Simulation summary

Compound	Case	Functional	Remark	Result
ferroelectric Pca2_1 HfO2(001) film sandwiched between W(110) electrodes under short-circuit conditions	single-domain, abrupt, 8 cation planes, bcc W strained to the film, polarization zero at cubic fluorite, top interface: 1/2 O out and 1/2 N in per outermost cation, polarization pointing at the top interface	r2SCAN+rVV10	the same calculation in HSE06 missed its lab check	electron barrier (interface that the polarization points away from) 1.72 eV; electron barrier (interface that the polarization points toward) 1.38 eV; hole barrier (interface that the polarization points away from) 3.23 eV; hole barrier (interface that the polarization points toward) 3.57 eV
ferroelectric Pca2_1 Hf0.5Zr0.5O2(001) film sandwiched between Mo(111) electrodes under short-circuit conditions	single-domain cation-ordered film of 8 cation layers, sharp interfaces, bcc Mo electrodes strained to the film lattice, P relative to cubic fluorite	PBEsol on r2SCAN+rVV10 geometries	the same calculation in HSE06 missed its lab check; the electrode is strained by up to 6.3%; an electrode reconstructed	electron barrier (interface that the polarization points away from) 1.07 eV; electron barrier (interface that the polarization points toward) 2.10 eV; hole barrier (interface that the polarization points toward) 1.96 eV